Computed values

We ran r2SCAN on Mg1 O1 Sc3 (Pm-3m, cubic) and found that its density is 3.24 g/cm³, its formation energy with respect to competing phases is -21 meV per atom, its E_coh per atom is 4.65 eV atom⁻¹ and its electronic DOS g(EF) is 0.52 per eV per atom.
When La2 Ni2 O9 Sr2 Tl1 (Fmm2, orthorhombic) is calculated with r2SCAN, the density is 7.06 g/cm³, the formation energy with respect to competing phases is 19 meV per atom, the E_coh per atom is 5.43 eV atom⁻¹ and the electronic DOS g(EF) is 0.08 per eV per atom.
When Mg1 O2 V1 (R-3m, rhombohedral) is calculated with r2SCAN+U, the density is 4.61 g/cm³ and the formation energy with respect to competing phases is -1 meV per atom.
When Pb4Sb2Te7 (R-3m) is calculated with r2SCAN+rVV10, the density is 7.46 g/cm³, the formation energy with respect to competing phases is 13 meV per atom and the E_coh per atom is 3.07 eV atom⁻¹.
When Ga4 Na1 Pt2 (Pnma, orthorhombic) is calculated with r2SCAN, the density is 9.55 g/cm³, the formation energy with respect to competing phases is 14 meV per atom, the E_coh per atom is 3.95 eV atom⁻¹ and the electronic DOS g(EF) is 0.38 per eV per atom.
We ran r2SCAN on C5 Y3 (P4/mmm, tetragonal) and found that its density is 4.53 g/cm³, its formation energy with respect to competing phases is 93 meV per atom, its E_coh per atom is 6.67 eV atom⁻¹ and its electronic DOS g(EF) is 0.19 per eV per atom.
When B1 Pr1 Pt3 (P4mm, tetragonal) is calculated with r2SCAN, the density is 14.75 g/cm³, the formation energy with respect to competing phases is -31 meV per atom and the electronic DOS g(EF) is 0.12 per eV per atom.
When Ge4 Sc3 (Cmcm, orthorhombic) is calculated with revTPSS, the density is 5.43 g/cm³ and the electronic DOS g(EF) is 0.32 per eV per atom.